DFT results

crystal, theory, remark, thermochemical threshold energy at 0 K [eV]
gas-phase dissociative ionization e⁻ + Ga(NEtMe)2 → Ga(NEtMe) + NEtMe⁺ (rearranged) + 2 e⁻, B2GP-PLYP-D3(BJ)//ωB97X-D3(BJ), not checked against measurements, 6.23
gas-phase dissociative ionization e⁻ + SiCl2(SMe2) → SiCl2⁺ + Me2S + 2 e⁻, PBE0-D3(BJ)//ωB97X-D3(BJ), not checked against measurements, 10.34